formula	space group	system	functional	result
BaPtTeO6	P312	-	HSE06 hybrid DFT	calculated band gap 3.9 eV
BaSr2CaTe4	P2/m	-0.5% equibiaxial strain in (100)	DFT (PBEsol)	strain energy E_s 0.317 meV/atom; mean in-plane stress (negative in compression) -0.281 GPa